Simulation summary

Q: What does r²SCAN+rVV10 give for rhombohedral V₂W₃O₁₄ in No. 166?
A: The volume is 13.6 Å³/atom.

Task: estimate the optB86b-vdW result for tetragonal BaSnTeIF in No. 129.
Answer: net magnetic moment 0.00 μB/atom

Q: What does r2SCAN give for trigonal Ca₁₇HgSb₆(BO₃)₆(101̄0) in No. 157?
A: The surface energy is 1.00 J/m2.

Task: estimate the r²SCAN+U+rVV10 result for CuSiO3 in Pmma.
Answer: barrier to sliding 13.11 meV/Å² and barrier to sliding, at the harder gap if there are two 13.11 meV/Å²

Q: What does r²SCAN+rVV10 give for tetragonal MgSnSb₂ in No. 122?
A: The shear modulus is 18 GPa and the Young's modulus is 47 GPa.

Task: estimate the r2SCAN result for a neutral S vacancy in Co8Mn7CrS16 in P-4.
Answer: change of the net moment by a vacancy 2 μB

Task: estimate the r²SCAN+rVV10 result for tetragonal Hg₂Cd₃S₅ in No. 119.
Answer: volume 25.3 Å³/atom

Task: estimate the HSE06 result for orthorhombic NaCrSnO₄ in No. 26.
Answer: calculated band gap 3.76 eV

Q: What does derived from HSE06, and from the study of self-trapping (r²SCAN+rVV10, with the carrier's self-interaction removed) give for orthorhombic Al₈O₇Cl₈ in No. 25?
A: The calculated band gap less the depth of the self-trapped hole's level is 1.28 eV.

Q: What does r2SCAN give for tetragonal Mg₂NiRhSb₂ in No. 115?
A: The calculated band gap is 0.00 eV.

Q: What does r²SCAN+rVV10 give for orthorhombic PtSiS(010) in No. 29?
A: The surface energy is 0.96 J/m2.

Task: estimate the r²SCAN+U result for orthorhombic HgMoO₄ in No. 63.
Answer: density 5.88 g/cm³ and energy above competing phases 67 meV/atom

Task: estimate the r2SCAN result for cubic Y₃AlN in No. 221.
Answer: net magnetic moment 0.00 μB/atom

Task: estimate the HSE06 result for trigonal ScAl₃Te₆ in No. 163.
Answer: calculated band gap 2.19 eV

Task: estimate the r2SCAN result for monoclinic Sr₁₉CuIn₁₂ in No. 6.
Answer: density 4.18 g/cm³, energy above competing phases 42 meV/atom, cohesive energy 2.50 eV/atom and states at Fermi level 0.61 per eV per atom

Task: estimate the r²SCAN+rVV10 result for rhombohedral BaGeF₆ in No. 148.
Answer: bulk modulus 52 GPa